DFT results

[rev-vdW-DF2//r²SCAN+rVV10] clean amorphous Al2O3 surface, reaction Al(Me2amd)3* + 3 H* (on O) → Al vacancy holding 3 H + Al(Me2amd)3(g) (Me2amd = N,N'-dimethylacetamidinate) at a top Al atom (originally bonded to 3 O), periodic surface cell, 1.11 nm² in area (remark: not checked against measurements; a state may be metastable; crowded by its periodic images; one patch of a glass that a learned potential made): energy cost of releasing the etch product from the surface into the gas phase = 2.69 eV
[rev-vdW-DF2//r²SCAN+rVV10] BaF2 (111) surface, reaction Ba* + 2 F* → Ba vacancy + BaF2(g) at a top Ba atom (originally bonded to 7 F), periodic surface cell, 1.48 nm² in area (remark: not checked against measurements): energy cost of releasing the etch product from the surface into the gas phase = 5.50 eV
[RPBE//r²SCAN+rVV10] InF3 (01-12) surface, reaction In* + 3 F* → In vacancy + InF3(g) at a top In atom (originally bonded to 6 F), periodic surface cell, 1.17 nm² in area (remark: not checked against measurements): energy cost of releasing the etch product from the surface into the gas phase = 3.33 eV
[r²SCAN+rVV10] fluorine-terminated m-HfO2(-111) with a F surface density of 18.3 nm⁻², reaction Hf(hfac)3* + F* → Hf vacancy + HfF(hfac)3(g) at a top Hf atom (originally bonded to already come out onto the surface, 6.3 Å from its site, and has 6 F), rebuilt surface geometry, in-plane cell area 1.31 nm² (remark: not checked against measurements; crowded by its periodic images; the surface has many rebuilt forms, and lower ones may exist; the surface is metastable, as it has a lower form): energy cost of releasing the etch product from the surface into the gas phase = 3.38 eV
[RPBE//r²SCAN+rVV10] amorphous HfO2 with 6.7 F per nm², reaction Hf(Me2amd)3* + F* → Hf vacancy + HfF(Me2amd)3(g) (Me2amd = N,N'-dimethylacetamidinate) at a top Hf atom (originally bonded to 5 F and 1 O), 1.19 nm² cell (remark: not checked against measurements; a state may be metastable; crowded by its periodic images; one patch of a glass that a learned potential made; the surface is metastable, as it has a lower form): energy cost of releasing the etch product from the surface into the gas phase = 0.41 eV
[HSE06-D3(BJ)//r²SCAN+rVV10] fluorine-passivated β-Ga2O3(010) with 11.6 fluorine atoms per nm², reaction Ga(CH3CN)* + 3 F* → Ga vacancy + GaF3(CH3CN)(g) at a top Ga atom (originally bonded to 3 F and 2 O), periodic surface cell, 1.37 nm² in area (remark: not checked against measurements; the surface is metastable, as it has a lower form): energy cost of releasing the etch product from the surface into the gas phase = 4.65 eV
[RPBE//r²SCAN+rVV10] (100)-oriented β-ZrF4 surface, reaction ZrH2* + 2 F* → Zr vacancy + ZrH2F2(g) at a top Zr atom (originally bonded to 6 F), periodic surface cell, 1.54 nm² in area (remark: not checked against measurements): energy cost of releasing the etch product from the surface into the gas phase = 1.10 eV
[HSE06-D3(BJ)//r²SCAN+rVV10] a-HfF4, reaction Hf(NMe2)2* + 2 F* → Hf vacancy + HfF2(NMe2)2(g) at a top Hf atom (originally bonded to 6 F), periodic surface cell, 1.39 nm² in area (remark: not checked against measurements; one site of one small amorphous model): energy cost of releasing the etch product from the surface into the gas phase = 3.04 eV
[RPBE//r²SCAN+rVV10] (100)-oriented β-ZrF4 surface, reaction Zr(THF)2* + 4 F* → Zr vacancy + ZrF4(THF)2(g) at a top Zr atom (originally bonded to 6 F), periodic surface cell, 1.54 nm² in area (remark: not checked against measurements): energy cost of releasing the etch product from the surface into the gas phase = -0.25 eV
[ωB97M-V//r²SCAN+rVV10] fluorinated rutile SnO2(110) (9.3 F/nm²), reaction SnH3* + F* → Sn vacancy + SnH3F(g) at a top Sn atom (originally bonded to 5 O and 1 F), periodic surface cell, 1.29 nm² in area (remark: not checked against measurements; a state may be metastable; sensitive to the slab's thickness): energy cost of releasing the etch product from the surface into the gas phase = 1.78 eV
[RPBE//r²SCAN+rVV10] 5-fold site on the GaF3(01-12) surface, reaction Ga(HCOO)3* → Ga vacancy + Ga(HCOO)3(g) at a top Ga atom (originally bonded to 5 F), periodic surface cell, 2.01 nm² in area (remark: not checked against measurements; a state may be metastable): energy cost of releasing the etch product from the surface into the gas phase = 1.02 eV
[r²SCAN+rVV10] NiCl2(10-14) with a single extra NiCl2 formula unit, reaction Ni(CO)* + 2 Cl* → NiCl2(CO)(g) at the added Ni atom (originally bonded to 4 Cl), periodic surface cell, 1.44 nm² in area (remark: not checked against measurements; another spin state is close in energy): energy cost of releasing the etch product from the surface into the gas phase = 1.77 eV